First-principles data

| compound | system | functional | remark | oxygen-17 quadrupolar coupling C_Q [MHz] |
|---|---|---|---|---|
| amorphous InGaZnO4 of low density (5.24 g/cm³) | O atom (bonded to 2 Ga and 2 Zn; 3.93 Å from the defect) at an O vacancy (charge +2; the missing O was bonded to 2 In and 2 Zn; nearest metals In at 2.4 Å, Zn at 2.4 Å, Zn at 2.5 Å, In at 2.7 Å and Ga at 3.4 Å) | HSE06 on r²SCAN geometries | such values missed their lab check; a learned potential made the glass | -4.75 |